Simulation summary

With LDA, we obtain for Na2LaBiSe2S2 (P2/m) (remark: doubtful: it includes the strain energy of another functional's geometry) a formation energy of -1.27 eV per atom.
With MS0, we obtain for TaRu₅ (P6̄2m, hexagonal) a formation energy of -0.10 eV per atom.
With SevenNet-l3i5 (machine-learned potential), we obtain for CaY2Te3 (P-3m1) a formation energy of -1.43 eV per atom.
Calculations on NaAgCdSiS₂Se₂ (P1, triclinic) with PBEsol yield a formation energy of -0.59 eV per atom.
With r2SCAN+rVV10, we obtain for Sc₄In₂O (I4/mmm, tetragonal) a formation energy of -1.30 eV per atom.
With PET-MAD-S 1.6 (machine-learned potential), we obtain for TlGaCl5F (P1) a formation energy of -1.22 eV per atom.
Calculations on CaCo2SiSn (I4mm) with MACE-MPA-0 (machine-learned potential) yield a formation energy of -0.39 eV per atom.
Calculations on Ca4GeTe5 (I4) with optB88-vdW yield a formation energy of -1.45 eV per atom.
Calculations on Mn₂AlGe (I4mm, tetragonal) with r2SCAN+rVV10 (remark: doubtful: it includes the strain energy of another functional's geometry) yield a formation energy of 0.03 eV per atom.
Calculations on CsSnBr₃ (R3̄c, rhombohedral) with optB88-vdW (remark: doubtful: it includes the strain energy of another functional's geometry) yield a formation energy of -1.54 eV per atom.
Calculations on Nb₂WSi₆ (C222, orthorhombic) with PBEsol yield a formation energy of -0.58 eV per atom.
With r2SCAN+D3(BJ), we obtain for HfNb₃S₆Te₂ (P3m1, trigonal) a formation energy of -1.16 eV per atom.
Calculations on LiLa₂AuO₂Te₂ (P4̄m2, tetragonal) with r²SCAN yield a formation energy of -2.28 eV per atom.
With r²SCAN, we obtain for RbVN₂ (Fd3̄m, cubic) a formation energy of -0.94 eV per atom.
Calculations on BaLu₃ (P4/mmm, tetragonal) with PBEsol yield a formation energy of 0.19 eV per atom.
Calculations on ScRuSi (P6̄2m, hexagonal) with SevenNet-l3i5 (machine-learned potential) yield a formation energy of -0.94 eV per atom.
Calculations on TaTi₃Si₈ (C222, orthorhombic) with MACE-MPA-0 (machine-learned potential) yield a formation energy of -0.53 eV per atom.
Calculations on PtAlF₆ (C2/m, monoclinic) with vdW-DF-cx yield a formation energy of -2.36 eV per atom.
With PET-MAD-S 1.6 (machine-learned potential), we obtain for Li₄AuNI₂ (Immm, orthorhombic) a formation energy of -0.89 eV per atom.
With optB88-vdW, we obtain for AgCu₂ (P6₃/mmc, hexagonal) a formation energy of 0.13 eV per atom.
Calculations on Ca₂CoZnO₂Se₂ (P3m1, trigonal) with r²SCAN (remark: not the ground state) yield a formation energy of -1.89 eV per atom.
Calculations on BaPb₂O₃ (Immm, orthorhombic) with AM05 yield a formation energy of -1.58 eV per atom.
Calculations on K₂LuInO₄ (P2/m, monoclinic) with MACE-MPA-0+D3(BJ) (machine-learned potential) yield a formation energy of -2.45 eV per atom.
Calculations on ScZn₅ (F4̄3m, cubic) with HSE06 yield a formation energy of -0.11 eV per atom.